With PET-OMAD-S (machine-learned potential), we obtain for chalcopyrite copper gallium telluride (remark: without LO-TO splitting) an ω_max(Γ) of 201 cm^-1. With SevenNet-l3i5 (machine-learned potential), we obtain for MgHgS2 [#115] (remark: without LO-TO splitting) an ω_max(Γ) of 318 cm^-1. With PET-OMat-S (machine-learned potential), we obtain for ditungsten nitride [#141] (keeping the Ti2N lattice) (remark: without LO-TO splitting) an ω_max(Γ) of 579 cm^-1. With DFT (PBEsol), we obtain for RbBi2 [#227] (remark: without LO-TO splitting) an ω_max(Γ) of 91 cm^-1.